Calculated properties

According to DFT (r2SCAN), TiNb$_2$C$_3$ (P-3m1, no. 164) has a D$_{calc}$ of 6.85 g/cm^3, an energy relative to the most stable decomposition products of 10 meV atom⁻¹, an E$_{coh}$ per atom of 7.50 eV per atom and a density of states at the Fermi energy of 0.31 per eV per atom.
As measured, Fe4N (roaldite, γ', Pm-3m) has a density of 7.21 g/cm³. According to DFT (PBEsol), Fe4N (P312) has a D$_{calc}$ of 8.00 g/cm^3, an energy relative to the most stable decomposition products of 40 meV atom⁻¹ and a density of states at the Fermi energy of 0.97 per eV per atom.
According to DFT (r2SCAN), Ga2MoO6 (P2/c) has a D$_{calc}$ of 5.46 g/cm^3, an energy relative to the most stable decomposition products of 64 meV atom⁻¹ and an E$_{coh}$ per atom of 5.17 eV per atom.
At the r2SCAN+U level, Y$_2$NiSiO$_6$ (C2/m, no. 12) shows a D$_{calc}$ of 5.80 g/cm^3 and an energy relative to the most stable decomposition products of 112 meV atom⁻¹.
According to r2SCAN+rVV10, FeIn2SiSe6 (P21212) has a D$_{calc}$ of 4.94 g/cm^3, an energy relative to the most stable decomposition products of 27 meV atom⁻¹ and an E$_{coh}$ per atom of 3.67 eV per atom.
According to r2SCAN+rVV10, MgCN2 (Pnma) has a D$_{calc}$ of 2.57 g/cm^3, an energy relative to the most stable decomposition products of 27 meV atom⁻¹ and an E$_{coh}$ per atom of 5.55 eV per atom.
At the DFT (r2SCAN) level, PdSc2O4 (I4/mmm) shows a D$_{calc}$ of 5.33 g/cm^3, an energy relative to the most stable decomposition products of 354 meV atom⁻¹ and an E$_{coh}$ per atom of 5.93 eV per atom.
According to r2SCAN+rVV10, AlSn2Bi (R3m) has a D$_{calc}$ of 5.86 g/cm^3, an energy relative to the most stable decomposition products of 44 meV atom⁻¹, an E$_{coh}$ per atom of 3.26 eV per atom and a density of states at the Fermi energy of 0.01 per eV per atom.
According to r2SCAN+rVV10, AgInO(AsO$_4$) (P2$_1$/c, no. 14) has a D$_{calc}$ of 5.29 g/cm^3, an energy relative to the most stable decomposition products of 123 meV atom⁻¹ and an E$_{coh}$ per atom of 4.07 eV per atom.
According to r2SCAN+U, SrCoO$_2$F (P2$_1$, no. 4) has a D$_{calc}$ of 4.46 g/cm^3 and an energy relative to the most stable decomposition products of 133 meV atom⁻¹.
At the DFT (r2SCAN) level, Mg$_4$Ru$_2$O$_9$ (P-3c1, no. 165) shows a D$_{calc}$ of 4.71 g/cm^3, an energy relative to the most stable decomposition products of 6 meV atom⁻¹ and an E$_{coh}$ per atom of 5.10 eV per atom.
According to DFT (r2SCAN), Ti$_2$VAl (Fm-3m, no. 225) has a D$_{calc}$ of 4.51 g/cm^3, an E$_{coh}$ per atom of 4.67 eV per atom and a density of states at the Fermi energy of 0.536 per eV per atom.
Measurements on KB6 (cubic, Pm-3m) find a density of 2.28 g/cm³. At the DFT (r2SCAN) level, KB6 (Pm-3m) (no spin) shows a D$_{calc}$ of 2.31 g/cm^3, an E$_{coh}$ per atom of 5.51 eV per atom and a density of states at the Fermi energy of 0.17 per eV per atom.
At the DFT (r2SCAN) level, Mn$_3$WN$_4$ (I-42m, no. 121) shows a D$_{calc}$ of 6.73 g/cm^3 and an E$_{coh}$ per atom of 5.25 eV per atom.
According to r2SCAN+rVV10, Ru$_3$AlSb$_4$ (Pm, no. 6) has a D$_{calc}$ of 8.79 g/cm^3, an energy relative to the most stable decomposition products of 308 meV atom⁻¹, an E$_{coh}$ per atom of 4.46 eV per atom and a density of states at the Fermi energy of 0.47 per eV per atom.
According to DFT (r2SCAN), ordered Ga$_{0.5}$Al$_{1.5}$O$_3$ (R-3, no. 148) has a D$_{calc}$ of 4.66 g/cm^3, an energy relative to the most stable decomposition products of 11 meV atom⁻¹ and an E$_{coh}$ per atom of 6.06 eV per atom.
At the DFT (r2SCAN) level, Fe$_8$C (I4/mmm, no. 139) shows a D$_{calc}$ of 7.58 g/cm^3, an E$_{coh}$ per atom of 4.94 eV per atom and a density of states at the Fermi energy of 0.463 per eV per atom.
According to DFT (r2SCAN), BaCu$_3$SbO$_5$ (P2/c, no. 13) (ISPIN = 1) has a D$_{calc}$ of 5.95 g/cm^3 and an E$_{coh}$ per atom of 4.47 eV per atom.
At the r2SCAN+rVV10 level, Ag$_2$Hg$_2$GeO$_5$ (P-4, no. 81) shows a D$_{calc}$ of 8.51 g/cm^3, an energy relative to the most stable decomposition products of 40 meV atom⁻¹ and an E$_{coh}$ per atom of 3.38 eV per atom.
According to r2SCAN+rVV10, CuMoS$_2$ (P2$_1$/c, no. 14) has a D$_{calc}$ of 5.71 g/cm^3, an energy relative to the most stable decomposition products of 74 meV atom⁻¹, an E$_{coh}$ per atom of 4.74 eV per atom and a density of states at the Fermi energy of 0.14 per eV per atom.
According to DFT (r2SCAN), enargite-type Cu$_3$PS$_4$ has a D$_{calc}$ of 4.24 g/cm^3, an energy relative to the most stable decomposition products of -64 meV atom⁻¹ and an E$_{coh}$ per atom of 3.73 eV per atom.
According to DFT (r2SCAN), Sr$_2$BeIrO$_6$ (Fm-3m, no. 225) has a D$_{calc}$ of 7.08 g/cm^3, an energy relative to the most stable decomposition products of 121 meV atom⁻¹ and an E$_{coh}$ per atom of 5.28 eV per atom.
According to DFT (r2SCAN), TeO$_2$F$_2$ (I4$_1$md, no. 109) has a D$_{calc}$ of 5.39 g/cm^3, an energy relative to the most stable decomposition products of 9 meV atom⁻¹ and an E$_{coh}$ per atom of 3.45 eV per atom.
At the DFT (r2SCAN) level, VNiC (P-3) shows a D$_{calc}$ of 6.82 g/cm^3, an energy relative to the most stable decomposition products of 115 meV atom⁻¹, an E$_{coh}$ per atom of 5.94 eV per atom and a density of states at the Fermi energy of 0.72 per eV per atom.
At the DFT (r2SCAN) level, GaNbO$_2$ (P6$_3$/mmc, no. 194) shows a D$_{calc}$ of 6.64 g/cm^3, an energy relative to the most stable decomposition products of 77 meV atom⁻¹, an E$_{coh}$ per atom of 5.76 eV per atom and a density of states at the Fermi energy of 0.12 per eV per atom.
According to r2SCAN+rVV10, Zn$_2$Nb$_2$Te$_5$ (P1, no. 1) has a D$_{calc}$ of 6.60 g/cm^3, an energy relative to the most stable decomposition products of 76 meV atom⁻¹, an E$_{coh}$ per atom of 3.74 eV per atom and a density of states at the Fermi energy of 0.36 per eV per atom.
At the DFT (r2SCAN) level, Sr$_3$NiZn$_2$Sb$_4$ (P2$_1$/m, no. 11) shows a D$_{calc}$ of 5.38 g/cm^3, an energy relative to the most stable decomposition products of 103 meV atom⁻¹, an E$_{coh}$ per atom of 3.04 eV per atom and a density of states at the Fermi energy of 0.27 per eV per atom.
At the r2SCAN+rVV10 level, SnNbF$_6$ (C2/m, no. 12) shows a D$_{calc}$ of 4.98 g/cm^3, an energy relative to the most stable decomposition products of 14 meV atom⁻¹ and an E$_{coh}$ per atom of 4.93 eV per atom.
At the DFT (r2SCAN) level, La$_2$Nb$_2$O$_7$ (Fd-3m, no. 227) shows a D$_{calc}$ of 6.30 g/cm^3, an energy relative to the most stable decomposition products of 92 meV atom⁻¹, an E$_{coh}$ per atom of 6.94 eV per atom and a density of states at the Fermi energy of 0.04 per eV per atom.
At the r2SCAN+U level, BaMnTaO$_5$ (P-1, no. 2) shows a D$_{calc}$ of 6.96 g/cm^3 and an energy relative to the most stable decomposition products of 37 meV atom⁻¹.
According to r2SCAN+U, Mg$_2$FeGaMo$_2$O$_8$ (Pmma, no. 51) has a D$_{calc}$ of 5.28 g/cm^3 and an energy relative to the most stable decomposition products of -2 meV atom⁻¹.
According to r2SCAN+U, Mg3CoAl2O8 (C2/m) has a D$_{calc}$ of 3.82 g/cm^3 and an energy relative to the most stable decomposition products of 35 meV atom⁻¹.